DFT results

HSE06 hybrid DFT predicts that KClO3(010) (Pnma) (O-terminated, with KClO beneath, from the bulk band edges) has an electron affinity (EA) of 0.72 eV.
r2SCAN meta-GGA gives the complex formed by an O-on-N antisite and an O-on-N antisite in sinoite (Si2N2O) (remark: the host may rearrange around O_N–O_N(0); the host may rearrange around O_N–O_N(-1)) a charge-state transition level (-1/0) referenced to the VBM of 4.46 eV.
r2SCAN meta-GGA predicts that Sr3W2O9(10-2) (C2/c) (O-terminated, with O beneath, from the bulk band edges) has an electron affinity (EA) of 3.69 eV.
r²SCAN with HSE06 band edges predicts that Ge on Al's site in AlF3 (P4/nmm) (site 2c at 0.25 0.25 0.09) has an emission FWHM at 300 K for hole capture in charge state -1 of 0.98 eV.
r²SCAN with HSE06 band edges predicts that Ni at the In position in La3InO6 (Cmc21) has an unpaired-spin count for q = +1 of 4, an unpaired-spin count for q = 0 of 3, an unpaired-spin count for q = -1 of 2, an unpaired-spin count for q = -2 of 1 and an unpaired-spin count for q = -3 of 0.00.
r2SCAN meta-GGA gives ScRh3Ga2(10-10) (P-3m1) (RhGa-terminated, with ScRh beneath) an out-of-plane displacement of outer rhodium atoms (positive away from the slab centre) of -0.16 Å and an out-of-plane displacement of outer gallium atoms (positive away from the slab centre) of -0.10 Å.
r2SCAN meta-GGA gives Ni3Pt(001) (I4/mmm) (NiPt-terminated, with 2 Ni beneath) a vacuum work function of 5.27 eV.
PBE0 predicts that Ca on Hf's site next to Sn on Hf's site in monoclinic HfO2 (P21/c) (remark: the host may rearrange around Ca_Hf–Sn_Hf(0)) has a charge-state transition level (-2/0) referenced to the VBM of 1.71 eV.
r²SCAN+rVV10 with HSE06 band edges predicts that a Cd-on-Te antisite in Cd3BeTe4 (P-43m) has a charge-state transition level (-2/-1) referenced to the VBM of 1.97 eV and a charge-state transition level (-2/-1) under the CBM of 0.13 eV.
r²SCAN with HSE06 band edges gives Tm on Sr's site in BaSrO2 (R-3m) (in the growth that favours it most) an energy of defect formation with the Fermi level at the gap centre of -1.34 eV.
r²SCAN with HSE06 band edges gives S on F's site in BaZn(BO3)F (P-6) (in the growth that favours it most) an energy of defect formation with the Fermi level at the gap centre of 1.71 eV.
PBE0 predicts that the complex formed by C at the Si position and C at the Si position in beta-Si3N4 (P63/m) has a charge-state transition level (0/+1) referenced to the VBM of 1.70 eV and a charge-state transition level (-2/0) referenced to the VBM of 3.58 eV.
r2SCAN meta-GGA predicts that a dilute Sb solute in WGe2 (Pnma) (remark: it replaces Ge) has a solution energy E_sol at solute saturation of 0.79 eV and a solute misfit volume of 7.0 Å³ per solute atom.
r2SCAN meta-GGA predicts that a (010)-oriented surface of bridgmanite (MgSiO3) (Pnma) (MgO-terminated, with O beneath, from the bulk band edges) has an electron affinity (EA) of -1.17 eV.
r²SCAN with HSE06 band edges predicts that Pm at the Ca position in Ca2Ge7O16 (P-4b2) (in the growth that favours it most) (remark: further charges may be stable) has an energy of defect formation with the Fermi level at the gap centre of -0.85 eV.
HSE06 hybrid DFT predicts that MgSi16O32(110) (P2/m) (terminated by Si (out of Si2O3), with SiO3 (out of Si2O3) and O beneath, from the bulk band edges) has an electron affinity (EA) of 1.93 eV.